Computed values

- ordered Ga0.25Al0.75N in P3m1, -0.75% [0001] uniaxial strain: CHGNet 0.3.0 (machine-learned potential) V/N 10.8 Å³/atom
- AlRhF6 in R-3: DFT-PBEsol speed of sound (shear waves, polycrystal) 3.236 km s⁻¹, Debye characteristic temperature from elastic data 473.0 K
- Sr2RuN2 in I4/mmm: DFT-PBEsol bulk modulus B 73 GPa
- KNa2H2F in Amm2: vdW-DF-cx electron effective mass m* 0.72 mₑ
- K2SCl4I2 in I4/m: DFT-PBEsol shear modulus (VRH average) 4.84 GPa, E_Hill 12.85 GPa, elastic constant C11 20.24 GPa, elastic constant C12 6.30 GPa, elastic constant C13 10.75 GPa, elastic constant C33 15.46 GPa
- TaNb3W2Mo2 in I4mm: MACE-MPA-0 (machine-learned potential) bulk modulus B 269 GPa
- Sr2SnO2SeS in Cm, -0.5% (100) biaxial strain: PET-OMAD-S (machine-learned potential) strain energy E_s 0.318 meV per atom, average in-plane stress (σ_xx + σ_yy)/2 (tensile > 0) -0.541 GPa
- TaRh2Zn in P4/mmm: DFT-PBEsol Debye characteristic temperature from elastic data 304.4 K
- ScRhPdCd in F-43m: HISS lowest zone-center optical phonon frequency (negative if imaginary) 139.4 cm^-1
- ScB4N5 in I-4m2: SevenNet-l3i5 (machine-learned potential) lowest zone-center optical phonon frequency (negative if imaginary) 16.86 cm^-1
- Rb2LiIrCl6 in I4/m: DFT-PBEsol shear modulus (VRH average) 9.33 GPa, E_Hill 25.13 GPa, elastic constant C11 44.67 GPa, elastic constant C12 13.93 GPa, elastic constant C13 24.23 GPa
- BaAu3Ag2 in P6/mmm: DFT-PBEsol bulk modulus B 93 GPa